r2SCAN+U predicts that Nb3Cu2Tl2 (P4/mmm) has a K0 of 93 GPa.
r2SCAN+U gives Ca2Co3O8 (P2/c, No. 13) a K0 of 141 GPa.
r2SCAN gives Sr3Ag5S6 (P31m, No. 157) a K0 of 54 GPa.
r2SCAN gives CaAl2S4 (Fddd, No. 70) a K0 of 48 GPa.